Crystal; Symmetry; Method; Result
RbTlAl2O4; R3; Boltzmann equation in r2SCAN; "relative coherence contribution to the lattice thermal conductivity at 300 K (r2SCAN) 12 %; r2SCAN Boltzmann-transport lattice thermal conductivity anisotropy (highest/lowest direction) at 300 K 1.35; minimum over directions of the lattice thermal conductivity κ_l at 300 K from r2SCAN Boltzmann transport 2.86 W m⁻¹ K⁻¹; mean fractional phonon linewidth ⟨Γ/ω⟩ at T = 300 K from r²SCAN 3.1 %; average lattice thermal conductivity at 300 K from the Boltzmann transport equation with r2SCAN 3.20 W m⁻¹ K⁻¹"
V2ScAgTe4; P2/m; Boltzmann equation in r2SCAN; "relative coherence contribution to the lattice thermal conductivity at 300 K (r2SCAN) 21 %; mean fractional phonon linewidth ⟨Γ/ω⟩ at T = 300 K from r²SCAN 4.8 %"
WZn3N4; Pmn21; Boltzmann equation in r2SCAN; "relative coherence contribution to the lattice thermal conductivity at 300 K (r2SCAN) 0.00 %; r2SCAN Boltzmann-transport lattice thermal conductivity anisotropy (highest/lowest direction) at 300 K 1.24; minimum over directions of the lattice thermal conductivity κ_l at 300 K from r2SCAN Boltzmann transport 33.02 W m⁻¹ K⁻¹; mean fractional phonon linewidth ⟨Γ/ω⟩ at T = 300 K from r²SCAN 0.6 %; average lattice thermal conductivity at 300 K from the Boltzmann transport equation with r2SCAN 37.00 W m⁻¹ K⁻¹"
Zr3WN6; Cmc21; Boltzmann equation in r2SCAN; "relative coherence contribution to the lattice thermal conductivity at 300 K (r2SCAN) 6.00 %; r2SCAN Boltzmann-transport lattice thermal conductivity anisotropy (highest/lowest direction) at 300 K 1.67; minimum over directions of the lattice thermal conductivity κ_l at 300 K from r2SCAN Boltzmann transport 4.63 W m⁻¹ K⁻¹; mean fractional phonon linewidth ⟨Γ/ω⟩ at T = 300 K from r²SCAN 1.7 %; average lattice thermal conductivity at 300 K from the Boltzmann transport equation with r2SCAN 6.48 W m⁻¹ K⁻¹"
MoSr3O6; P21/c; Boltzmann equation in r2SCAN; "relative coherence contribution to the lattice thermal conductivity at 300 K (r2SCAN) 68 %; r2SCAN Boltzmann-transport lattice thermal conductivity anisotropy (highest/lowest direction) at 300 K 1.20; mean fractional phonon linewidth ⟨Γ/ω⟩ at T = 300 K from r²SCAN 6.6 %"
Cs5GeSbAs2; Pnma; Boltzmann equation in r2SCAN; "relative coherence contribution to the lattice thermal conductivity at 300 K (r2SCAN) 52 %; r2SCAN Boltzmann-transport lattice thermal conductivity anisotropy (highest/lowest direction) at 300 K 1.72; minimum over directions of the lattice thermal conductivity κ_l at 300 K from r2SCAN Boltzmann transport 0.16 W m⁻¹ K⁻¹; mean fractional phonon linewidth ⟨Γ/ω⟩ at T = 300 K from r²SCAN 7.0 %; average lattice thermal conductivity at 300 K from the Boltzmann transport equation with r2SCAN 0.22 W m⁻¹ K⁻¹"
IrY6O12; R-3; Boltzmann equation in r2SCAN; "relative coherence contribution to the lattice thermal conductivity at 300 K (r2SCAN) 8.00 %; mean fractional phonon linewidth ⟨Γ/ω⟩ at T = 300 K from r²SCAN 2.0 %"
Pd3K4Cs2C6; P31m; Boltzmann equation in r2SCAN; "relative coherence contribution to the lattice thermal conductivity at 300 K (r2SCAN) 13 %; r2SCAN Boltzmann-transport lattice thermal conductivity anisotropy (highest/lowest direction) at 300 K 9.87; minimum over directions of the lattice thermal conductivity κ_l at 300 K from r2SCAN Boltzmann transport 0.70 W m⁻¹ K⁻¹; mean fractional phonon linewidth ⟨Γ/ω⟩ at T = 300 K from r²SCAN 6.0 %; average lattice thermal conductivity at 300 K from the Boltzmann transport equation with r2SCAN 2.76 W m⁻¹ K⁻¹"
ordered Mg0.5Zn0.5Br2; Cmcm; Boltzmann equation in r2SCAN; "relative coherence contribution to the lattice thermal conductivity at 300 K (r2SCAN) 12 %; r2SCAN Boltzmann-transport lattice thermal conductivity anisotropy (highest/lowest direction) at 300 K 1.33; minimum over directions of the lattice thermal conductivity κ_l at 300 K from r2SCAN Boltzmann transport 1.32 W m⁻¹ K⁻¹; mean fractional phonon linewidth ⟨Γ/ω⟩ at T = 300 K from r²SCAN 5.1 %; average lattice thermal conductivity at 300 K from the Boltzmann transport equation with r2SCAN 1.52 W m⁻¹ K⁻¹"
ordered CsCdIn0.5Al0.5Te3; C2; Boltzmann equation in r2SCAN; "relative coherence contribution to the lattice thermal conductivity at 300 K (r2SCAN) 55 %; r2SCAN Boltzmann-transport lattice thermal conductivity anisotropy (highest/lowest direction) at 300 K 2.27; minimum over directions of the lattice thermal conductivity κ_l at 300 K from r2SCAN Boltzmann transport 0.14 W m⁻¹ K⁻¹; mean fractional phonon linewidth ⟨Γ/ω⟩ at T = 300 K from r²SCAN 7.6 %; average lattice thermal conductivity at 300 K from the Boltzmann transport equation with r2SCAN 0.26 W m⁻¹ K⁻¹"